First-principles data

tetragonal MnFeNi2 (I-4m2, no. 119), (100)-oriented surface, t_film = 5.3 Å | MACE-MPA-0 (machine-learned potential) | surface energy 2.20 J/m²
orthorhombic MnAl2Te4 (Fmm2, no. 42), Ga atom occupying a Mn lattice site (Ga_Mn), site fraction 1/4 | PBEsol (remark: doubtful: the moment doesn't fit the electron count, so bands are partly filled on this k-mesh) | net spin moment of the cell 4.623 μB | largest spin moment on one atom 4.029 μB